Lead at the indium position (PbIn) in WZ indium(III) phosphide (1 out of 18) was studied in PBE+D3(BJ) (remark: doubtful), where its cell spin magnetic moment equals 0.159 Bohr magnetons and its largest local spin magnetic moment μ_spin equals 0.028 Bohr magnetons.